Q: What does r²SCAN+rVV10 give for the reaction O-SiH2(NHtBu)* + H2O → O-SiH2(OH)* + tBuNH2 (co-reactant's ligand exchange; following O-H* + SiH2(NHtBu)2 → O-SiH2(NHtBu)* + tBuNH2; the grafted Si is bonded to one O of the surface) on amorphous SiO2 with an areal OH density of 4.1 groups/nm² (1.45 nm² cell) (remark: one patch of a glass that a learned potential made)?
A: The lower bound on ν_imag at the transition state is 497 cm⁻¹.

Task: estimate the RPBE on rescaled rev-vdW-DF2 geometries result for one Ni atom in Cu(100) (substitutional site, top surface layer) (remark: the same calculation in rev-vdW-DF2 missed its lab check on pure metals; run without spin, though it may be magnetic).
Answer: substitutional defect formation energy E_f (μ_Ni from ferromagnetic bulk Ni, μ_Cu from bulk Cu) 0.35 eV and energy of the impurity at this site relative to the same kind of site 5.4 Å deep (negative means more stable here) 0.36 eV

Task: estimate the optB88-vdW//rev-vdW-DF2 result for the reaction CH3CHO* → CH3CO* + H* on Ni-terminated δ-Ni2Si(100) (axes b < a < c) (remark: not checked against measurements).
Answer: ΔE_rxn (species adsorbed separately) -0.14 eV

Q: What does HSE06 give for wurtzite ZnO doped with 41.7% Cd on the cation sites (stress-free, one quasi-random Zn28Cd20O48 cell) (remark: not checked against measurements)?
A: The basal-plane static dielectric constant at fixed strain is 8.99 and the static k value along c at fixed strain is 9.97.